Calculated properties

According to r²SCAN, Pr₃Cu₄Ge₄ (011) [#71] has a molecular H₂ adsorption energy (DFT, r2SCAN) of -0.17 eV.